DFT results

compound	space group	system	method	remark	result
3C-SiC	F-43m	O on C's site next to a vacancy of C, in its lowest form at each charge	DFT-r2SCAN	not checked against measurements	relaxation volume for q = +1, E$_F$ at the VBM -2.2 Å^3; relaxation volume of the defect with charge +1, electron chemical potential at the CBM -2.6 Å^3; lowest (most negative or least positive) strain derivative of the formation energy among defect orientations, (001) biaxial tension, charge state +1, Fermi level at the valence band maximum 2 meV/%; upper bound over defect orientations of the formation energy change per unit tensile biaxial strain in the (001) plane, charge +1, Fermi level at VBM 61 meV/%; strain sensitivity of the defect formation energy under [110] uniaxial tensile stress, signed minimum over orientations (q = +1, Fermi level at VBM) -111 meV/%; max. dE_f/dε over orientations (uniaxial stress ∥ [110], tensile ε > 0, q = +1, E$_F$ = E$_{VBM}$) 176 meV/%
diamond cubic silicon	-	Al-H pair (Al$_\text{Si}$–H$_\text{i}$), lowest-energy configuration for each charge state	DFT-r2SCAN	-	defect relaxation volume for q = 0 12.2 Å^3; lowest (most negative or least positive) strain derivative of the formation energy among defect orientations, (001) biaxial tension, q = 0 -98 meV/%; maximum dE_f/dε over defect orientations for biaxial tensile strain in the (001) plane, charge state 0 -84 meV/%; minimum ∂E$_{form}$/∂ε over orientations, uniaxial tension along [110] with lateral relaxation, charge state 0 -52 meV/%; strain derivative of the defect formation energy for uniaxial stress along [110] (tensile strain positive), charge state 0, maximum over defect orientations -37 meV/%
monoclinic HfO2	P21/c	Ta on Hf's site, in its lowest form at each charge	DFT-r2SCAN	not checked against measurements	relaxation volume for q = -1, E$_F$ at the VBM 2.2 Å^3; relaxation volume of the defect with charge -1, electron chemical potential at the CBM 1.4 Å^3
monoclinic ordered Hf$_{0.5}$Zr$_{0.5}$O$_2$	No. 7	C-N pair (CO–NO), ordered alloy, ground-state structure in each charge state	DD-r²SCAN	not checked against measurements	relaxation volume for q = +3, E$_F$ at the VBM 7.6 Å^3; relaxation volume of the defect with charge +3, electron chemical potential at the CBM 14.1 Å^3; formation energy shift per percent of tensile biaxial (001) strain, q = +3, at E$_F$ = E$_V$ -83 meV/%; rate of change of formation energy with axial tensile strain, stress applied along [100] only, charge +3, electron chemical potential at the valence band maximum -122 meV/%
α-Al2O3	R-3c	Cl on O's site next to a vacancy of O, in its lowest form at each charge	DFT-HSE06	the pair may not be bound; not checked against measurements	relaxation volume for q = +2, E$_F$ at the VBM 13.4 Å^3; relaxation volume of the defect with charge +2, electron chemical potential at the CBM 29.9 Å^3